Calculated properties

| formula | system | theory | remark | result |
|---|---|---|---|---|
| amorphous Ga2O3 | Ga atom (neighbours O at 1.82, 1.87, 1.97 and 1.98 Å; nearest metal Ga at 2.67 Å; 3.84 Å from the defect) at an O vacancy (charge +1; the missing O was bonded to 3 Ga; nearest metals Ga at 1.9 Å, Ga at 2.2 Å, Ga at 3.1 Å, Ga at 3.1 Å and Ga at 3.2 Å) | HSE06 on r²SCAN geometries | not checked against measurements; a learned potential made the glass; this method's Ga and In couplings were 30 to 70% too small in two measured radicals; the isotropic part lacks core polarization; this form is never the stable one in HSE06 | ⁶⁹Ga isotropic HFC constant 758 MHz; smallest-magnitude ⁶⁹Ga A-tensor principal value 724 MHz; ⁶⁹Ga hyperfine tensor eigenvalue of second-largest magnitude 725 MHz; largest-magnitude principal value of the ⁶⁹Ga hyperfine tensor 826 MHz |
| amorphous Ga-Zn oxide (Ga:Zn = 1:5) | O atom (bonded to 4 Zn; 3.08 Å from the defect) at an O vacancy holding two H (charge 0; as two H on metals; the missing O was bonded to 4 Zn; nearest metals Zn at 1.6 Å, Zn at 2.1 Å, Zn at 2.1 Å, Zn at 2.7 Å and Zn at 3.5 Å) | HSE06 on r²SCAN geometries | such values missed their lab check; a learned potential made the glass; includes a lasting rearrangement of the glass; the sign means little, as η is near 1 | ¹⁷O NMR quadrupolar coupling parameter C_Q 1.78 MHz |